First-principles data

GW (G0W0 from r2SCAN) run on Bi2Sn3Te6 (space group R-3m, no. 166) finished: calculated band gap = 0.57 eV